zirconium niobium tantalum silicide (ZrNbTa2Si4) (Pmmm), at a pressure of 9 GPa
functional: WC
electronic density of states near the Fermi level (within about 0.2 eV): 0.454 states/eV per atom

hexagonal close-packed Os, at a pressure of 5 GPa
functional: LAK
electronic density of states near the Fermi level (within about 0.2 eV): 0.552 states/eV per atom
average Fermi velocity: 8.271 10⁵ m/s

titanium tungsten carbide (Ti4WC5) (R-3m), under biaxial strain of -0.8% in the (0001) plane
functional: LAK
electronic density of states near the Fermi level (within about 0.2 eV): 0.190 states/eV per atom

GeSc2Se2Te2 (R-3m)
functional: LDA
electronic density of states near the Fermi level (within about 0.2 eV): 0.826 states/eV per atom

NiAgCu2 intermetallic (P2_1/m), under biaxial strain of -3% in the (010) plane
functional: LDA
remark: doubtful
electronic density of states near the Fermi level (within about 0.2 eV): 0.434 states/eV per atom

Ni (Fm-3m)
functional: LDA
electronic density of states near the Fermi level (within about 0.2 eV): 1.637 states/eV per atom
average Fermi velocity: 2.915 10⁵ m/s
spin polarisation of the electronic states near the Fermi level: -78.04 %
Voigt–Reuss–Hill shear modulus: 113.9 GPa
Hill-averaged Young's modulus: 298.3 GPa
elastic stiffness c11: 352.4 GPa
measured: shear modulus = 79 GPa (fcc, commercial purity), Young's modulus = 199.5 GPa (soft), C11 = 245 GPa (fcc)

Ag3Cu2NiSn2 intermetallic (Pmm2), under biaxial strain of -1.5% in the (010) plane
functional: LDA
electronic density of states near the Fermi level (within about 0.2 eV): 0.346 states/eV per atom
direction-averaged in-plane stress σip (positive for tension): -2.382 GPa

Hf2CS2 (I4/mmm)
functional: PBEsol
remark: doubtful
electronic density of states near the Fermi level (within about 0.2 eV): 0.067 states/eV per atom

LiCu6Cd intermetallic (P4/mmm)
functional: AM05
remark: doubtful: it relaxed to a cell whose proportions differ from the given one's by over 8%
electronic density of states near the Fermi level (within about 0.2 eV): 0.277 states/eV per atom

Fe2BiAsO6 (R3), +3% biaxial strain in the (0001) plane, other dimensions held
functional: PBEsol
electronic density of states near the Fermi level (within about 0.2 eV): 0.440 states/eV per atom
spin polarisation of the electronic states near the Fermi level: -98.21 %
largest on-site spin moment: 3.534 μB
direction-averaged in-plane stress σip (positive for tension): 8.048 GPa

SrIr2 (Fd-3m), +2% biaxial strain in the (001) plane, other dimensions held
functional: PBEsol
electronic density of states near the Fermi level (within about 0.2 eV): 1.095 states/eV per atom
total energy per atom referenced to zero strain: 15.84 meV atom⁻¹
direction-averaged in-plane stress σip (positive for tension): 6.582 GPa

Ni2PdSn intermetallic (Fm-3m), lattice fixed to that of Ni2CuSn
functional: PBEsol
electronic density of states near the Fermi level (within about 0.2 eV): 0.539 states/eV per atom
average Fermi velocity: 6.133 10⁵ m/s
largest on-site spin moment: 0.000 μB

Ta3NbC4 (Cmmm), -2% uniaxial strain along [010]
functional: PBE
electronic density of states near the Fermi level (within about 0.2 eV): 0.332 states/eV per atom
total energy per atom referenced to zero strain: 10.47 meV atom⁻¹
σ (uniaxial, tension positive): -15.61 GPa

Cu3S2Se (P3m1), at 3 GPa
functional: vdW-DF
electronic density of states near the Fermi level (within about 0.2 eV): 0.908 states/eV per atom

tin indium selenide (SnIn2Se4) (I-4m2), lattice fixed to that of SnAs2Se4
functional: PBEsol
remark: doubtful
electronic density of states near the Fermi level (within about 0.2 eV): 0.247 states/eV per atom

ordered InP0.25As0.25Sb0.5 (R3m), under biaxial strain of -1.5% in the (0001) plane
functional: r2SCAN
remark: doubtful
electronic density of states near the Fermi level (within about 0.2 eV): 0.029 states/eV per atom